First-principles data

Substitutional Bi on the Hf site (Bi_Hf) (site 1 of 2) in monoclinic titanium hafnium tantalum selenide TiHf₂TaSe₈ in P2/m (1 in 4) was studied in rVV10, where its substitution energy equals 4.10 eV. Within HSE06 hybrid DFT, substitutional Ni on the Pd site (Ni_Pd) (site 2 of 3) in rhombohedral rhodium palladium telluride RhPd₃Te₆ in R3 (1 in 12) is found to have a substitution energy of 0.54 eV. Within rev-vdW-DF2, substitutional vanadium on the Pt site in trigonal Pt₂Al₃ intermetallic in P3̄m1 (1 in 18) (remark: doubtful: it includes the strain energy of another functional's geometry) is found to have a substitution energy of 3.66 eV. Substitutional Cl on the O site (Cl_O) in tetragonal zirconium titanium palladium oxide ZrTi₂PdO in I4/mcm (1 in 6) was studied in HSE06 hybrid DFT, where its substitution energy equals 5.72 eV. Within r2SCAN meta-GGA, substitutional Cd on the Mg site (Cd_Mg) in orthorhombic MgPt₃ intermetallic in Cmmm (1 in 8) is found to have a substitution energy of 1.25 eV. Hf substituting for Ti in TiTaCo3Cu in R3m (1 in 4) was studied in optB88-vdW (remark: doubtful: it includes the strain energy of another functional's geometry), where its substitution energy equals -0.22 eV. Within DFT-LDA, substitutional Se on the N site (Se_N) in MAX-phase AlTi₂N (1 in 8) (remark: doubtful: it includes the strain energy of another functional's geometry) is found to have a substitution energy of 5.44 eV. Within PET-OMAD-S (machine-learned potential), Ge substituting for Si in LaV2Si2C in P4/mmm (1 in 8) is found to have a substitution energy of 0.07 eV.